Simulation summary

optB88-vdW//rev-vdW-DF2 predicts that atomic Ru adsorbed on Ru(0001) (remark: the same calculation in rev-vdW-DF2 missed its lab check) has a formation energy with solid elemental Ru as reference of 1.26 eV. HSE06 on r²SCAN geometries gives an O atom (bonded to 1 In and 2 Zn; 3.30 Å from the defect) at interstitial H (charge -1; as H on metal; nearest metals In at 1.9 Å, Zn at 1.9 Å, In at 2.3 Å, Ga at 3.1 Å and In at 3.3 Å) in InGaZnO4 in a low-density amorphous state at 4.75 g/cm³ (remark: such values missed their lab check; a learned potential made the glass; usually not the lowest form at this charge; includes a lasting rearrangement of the glass) an oxygen-17 quadrupolar coupling C_Q of 4.98 MHz. transition-state theory on rev-vdW-DF2//r²SCAN+rVV10 gives pentakis(dimethylamido)tantalum adsorbed on amorphous Si3N4 film surface with NH2 and NH site densities of 4.3 and 4.3 nm⁻², respectively (A = 1.16 nm², P = 10 Pa) (remark: not checked against measurements; one patch of a glass that a learned potential made; the slab has a lower form) a log10 of the equilibrium fractional coverage by the intact molecule at 250 °C, ignoring reactions of -7.6. transition-state theory on HSE06-D3(BJ)//r²SCAN+rVV10 gives the reaction SiMe3(NMe2) → SiMe3* + NMe2* (SiMe3(NMe2) = (dimethylamino)trimethylsilane) on amorphous HfO2 with 6.7 × 10¹⁴ F atoms/cm² (A = 1.19 nm², P = 10 Pa) (remark: r2SCAN+rVV10 missed its lab check on sticking probabilities; a lower path may exist; one patch of a glass that a learned potential made; the slab has a lower form; with estimated vibrations) a kB T² d ln k/dT for the reaction from the adsorbed state at 250 °C of 1.50 eV, a decadic logarithm of the rate coefficient in s⁻¹ for reaction out of the adsorbed state at 250 °C of -2.0, a base-10 logarithm of the reverse rate coefficient in s⁻¹ at 250 °C of 1.9 and a log10 of the site-normalised forward rate (s⁻¹) at 250 °C, reverse step neglected of -2.5. binary-encounter-Bethe (BEB) theory on Hartree-Fock orbitals with an ωB97M-V threshold predicts that gaseous AcOMe (name: methyl acetate) (remark: not checked against measurements) has an electron energy at the peak of the ionisation cross section of 88 eV. r²SCAN ΔSCF on r²SCAN+rVV10 geometries gives an O atom (in C6H18N3O3Sn; bonded to H and O; donating an H bond to O) of the adsorbed product of the step O-Sn(NMe2)3* + O3 → O-Sn(NMe2)2(NMeCH2-OOOH)* (earlier: Sn(NMe2)4 binds at O-H and loses NMe2 as HNMe2) on hydroxylated α-cristobalite SiO2(101) (single silanols, 4.9 OH/nm²) (coverage = 0.61/nm2) (remark: not checked against measurements; the product may have lower forms) an O 1s initial-state shift vs O bound to O in gaseous O3 of -1.00 eV. HSE gives the B(Al) defect in 2H-AlN (charge +1, spin 1/2, about Cs symmetry, nucleus: Al with 4 N at 1.87 to 1.90 Å, 1.9 Å from the atom with the most spin) (remark: the isotropic part lacks core polarization) a smallest-magnitude principal component of A(²⁷Al) of -22.0 MHz, an intermediate-magnitude principal value of the ²⁷Al hyperfine tensor of -25.8 MHz and a largest-magnitude principal value of the ²⁷Al hyperfine tensor of -26.5 MHz. transition-state theory on r²SCAN+rVV10 predicts that the reaction MoOCl4 → MoOCl3* + Cl* on clean Ta(110) (A = 1.23 nm², P = 10 Pa) (remark: this method missed its lab check on sticking probabilities; a lower, reacted state exists; an upper limit; no saddle was found; other bonds change too) has a common logarithm of the net per-site reaction rate in s⁻¹ at 150 °C, competition from other reactions ignored of 4.2, a common logarithm of the net per-site reaction rate in s⁻¹ at 250 °C, competition from other reactions ignored of 4.2, a common logarithm of the net per-site reaction rate in s⁻¹ at 350 °C, competition from other reactions ignored of 4.1 and a common logarithm of the net per-site reaction rate in s⁻¹ at 450 °C, competition from other reactions ignored of 4.1. ωB97M-V/C-PCM//B3LYP-D4 gives aqueous-phase Si–Si bond scission by water (aided by NH3) in the Si(SiH3)F2-SiH3 cluster model of Si (plus 3 explicit H2O, etchant conc. 1 M, proceeding associatively) (remark: this method missed its lab check) a Gibbs energy of activation at 25 °C taken as the largest increase from the reactants or any preceding minimum of 43.3 kJ mol⁻¹ and a log10 of the per-bond transition state theory rate in s⁻¹ at 25 °C in 1 M etchant of 5.2. vdW-DF2 gives SiF3 adsorbate on the clean (111) surface of copper (not dissociated, surface concentration 1.14E14 cm-2) (remark: the same calculation in r2SCAN+rVV10 missed its lab check) an energy of adsorption, negative when adsorption is favorable of -1.90 eV. r²SCAN predicts that (100) cleavage of cubic Mo (space group Im-3m) (bulk interplanar distance at the cut d = 1.58 Å) (remark: r2SCAN probably overstates the clean faces' magnetism) has a rigid-body separation energy E_sep at a crack opening of 1.05 Å of 3.681 J/m², a rigid-body separation energy E_sep at a crack opening of 1.4 Å of 4.832 J/m², a rigid-body separation energy E_sep at a crack opening of 1.9 Å of 5.994 J/m², a rigid-body separation energy E_sep at a crack opening of 2.6 Å of 6.845 J/m², a rigid-body separation energy E_sep at a crack opening of 3.6 Å of 7.356 J/m² and an ideal work of separation (rigid, fully separated) of 7.613 J/m². ωB97M-V gives the gas-phase reaction MoHI3 → MoI2 + HI (remark: not checked against measurements; unsure, as CCSD(T) disagrees; spin-contaminated; the products need a change of spin) a ΔH^‡(298 K), single step of 217.6 kJ mol⁻¹, a Gibbs free energy of activation at 298 K and 1 bar (one step) of 210 kJ mol⁻¹, a Gibbs free energy of activation at 500 K and 1 bar (one step) of 206 kJ mol⁻¹, a Gibbs free energy of activation at 700 K and 1 bar (one step) of 203 kJ mol⁻¹ and a Δ‡S (one step, 298 K, 1 bar) of 24 J/(mol K). HSE gives the N_O defect in a-In-Zn-O (In/Zn = 1/3) (O site originally coordinated by four Zn atoms at 1.92, 1.96, 1.99 and 2.02 Å) (remark: a learned potential made the glass; not checked against measurements, and a related check on crystals missed; the RPA puts such levels lower in energy; one site in one model) a (+/-) thermodynamic transition level below the conduction band edge of 0.19 eV. r²SCAN predicts that a Ga atom (bonded to 5 O; 3.73 Å from the defect) at an O vacancy holding one H (charge +1; as H on metal; the missing O was bonded to 2 In, 1 Ga and 1 Zn; nearest metals In at 2.1 Å, In at 2.2 Å, Ga at 2.2 Å, Zn at 2.6 Å and Zn at 3.6 Å) in amorphous mixed oxide of indium, gallium and zinc in the atomic proportions 1:3:2 (remark: not checked against measurements; a learned potential made the glass; without the cell's charged background, about 0.2 eV higher per unit of positive charge; with the core hole its sign may differ) has an initial-state Ga 1s core-level binding energy shift relative to the Ga average in the defect-free film of 0.49 eV and an initial-state Ga 1s core-level binding energy shift relative to the same atom in the defect-free structure of 0.15 eV. transition-state theory with Eckart tunneling on PBE0-D3(BJ)//ωB97X-D3(BJ) gives the gas-phase reaction RuO4 + Si(OH)(CH3)(OSiH3)2 → RuO3(OSi(CH3)(OSiH3)2)(OH) (second reactant: a molecular model of a silanol beside a methyl; surface modeled: a low-k organosilicate) (remark: not checked against measurements) a log10 of the high-pressure-limit rate constant (cm³ molecule⁻¹ s⁻¹) at 100 °C of -30.5, a log10 of the high-pressure-limit rate constant (cm³ molecule⁻¹ s⁻¹) at 200 °C of -27.3, a log10 of the high-pressure-limit rate constant (cm³ molecule⁻¹ s⁻¹) at 300 °C of -25.2 and a log10 of the high-pressure-limit rate constant (cm³ molecule⁻¹ s⁻¹) at 400 °C of -23.7. optB88-vdW//rev-vdW-DF2 predicts that the reaction Al(acac)(CH3)* → Al(CH3)* + acac* on Co(0001) (acac: acetylacetonate) (remark: the same calculation in rev-vdW-DF2 missed its lab check) has an activation barrier relative to the adsorbed reactant of 1.05 eV. rev-vdW-DF2 predicts that the SiHI2 adsorbate on a tetragonal MoSi2(112) slab with Si termination and a pre-existing Mo adlayer of 19.4 atoms nm⁻² (surface cell area 1.24 nm²) (remark: an adsorbed state may be short-lived) has a minimum adsorbate–surface I–Mo distance of 2.73 Å, a minimum adsorbate–surface Si–Mo distance of 2.38 Å, a d_max(I-Si) within the adsorbate of 2.85 Å and a silicon–hydrogen bond length in the adsorbate of 1.50 Å. DFT-LDA gives wurtzite-structure ZnO with 33.3% of its cation sites occupied by Mg (+2% biaxially strained (0001) film, disorder represented by a single Zn32Mg16O48 SQS, concerted polarization flip through the flat-layered hexagonal structure) (remark: the same calculation in r2SCAN+rVV10 missed its lab check; real films switch at far lower fields) a theoretical intrinsic coercivity from the steepest slope of the polarization-reversal path, forward of 14.8 MV/cm and a backward intrinsic coercive field (maximum-slope estimate from the switching path) of 14.8 MV/cm. harmonic transition-state theory on rev-vdW-DF2 gives *IrF6 → *IrF5 + *F on the Al/Ir-terminated IrAl(110) facet (remark: this method missed its lab check on barriers; the surface itself rearranges; it probably has a faster way to split) a base-10 logarithm of the forward reaction rate constant in s⁻¹ at 200 °C of 12.5, a base-10 logarithm of the forward reaction rate constant in s⁻¹ at 300 °C of 12.6, a base-10 logarithm of the forward reaction rate constant in s⁻¹ at 400 °C of 12.6, a log10 of the site-normalized backward rate constant in s⁻¹ at unit coverages, 300 °C of -6.5 and a log10 of the reaction probability per incident gas molecule at 300 °C of 0.0. ωB97M-V//r²SCAN+rVV10 predicts that a full inhibitor layer of ethanol (bound by EtOH → C2H5O* + H*, opening a bond of the surface) on H-terminated Si(100)-(2×1), one H per surface dimer atom (1.18 nm² supercell, coverage of 3.4 molecules/nm²) (remark: r2SCAN+rVV10 missed its lab check on layers' densities and losses; this layer may not form) has an average ΔE of reaction per molecule of -0.92 eV and an adsorption reaction energy of the weakest-bound molecule in the layer (negative = exothermic) of -0.74 eV. HSE06 (relaxed in HSE06) predicts that F on O's site in amorphous In-Ga-Zn oxide (In:Ga:Zn = 4:2:3) (at an O site originally bonded to In at 2.07 Å, In at 2.10 Å, In at 2.17 Å) (remark: a learned potential made the glass; not checked against measurements; one site in one model; the ion has left its site, so it's more like an interstitial near a neutral vacancy) has a (+/-) thermodynamic transition level below the conduction band edge of -0.80 eV. r²SCAN + SOC + Boltzmann transport with a constant mean free path gives ScAlGe (space group Cmcm) (r2SCAN structure, axes a < c < b) (remark: the same calculation in r2SCAN missed its lab check; a component's sign depends on the scattering that is assumed) an ordinary Hall coefficient R0 at 295 K in a weak field parallel to a (negative for electron-like carriers) of 2.18 ×10⁻¹⁰ m³/C, an ordinary Hall coefficient R0 at 295 K in a weak field parallel to b (negative for electron-like carriers) of -0.294 ×10⁻¹⁰ m³/C, an ordinary weak-field Hall coefficient at 295 K with the field along the c axis (negative for electron-like carriers) of 8.79 ×10⁻¹⁰ m³/C and a direction-averaged initial slope dρ_H/dB of the ordinary Hall resistivity at 295 K (negative if electron-like) of 3.56 ×10⁻¹⁰ m³/C. rev-vdW-DF2 gives the reaction Rh(Me-amd)(CO)* → Rh(CO)* + Me-amd* on Si-terminated MnP-type RhSi(011) (axes b < a < c) (Me-amd: N,N'-dimethylacetamidinate) a stretched Rh-N bond length in the TS geometry (bond breaking) of 3.05 Å, a ν‡ (magnitude of the imaginary frequency, fixed slab) of 79 cm⁻¹, a transition-state net Bader charge of the adsorbate of -1.10 e and a ZPE difference between transition state and initial state of -0.01 eV. ωB97M-V//r²SCAN+rVV10 predicts that Co(EtCp)2 adsorbed on hydroxylated α-Al2O3(0001), with 15.3 bridging OH per nm² (coverage 0.73 per nm², intact) (remark: not checked against measurements) has an energy of adsorption, negative when adsorption is favorable of -1.10 eV.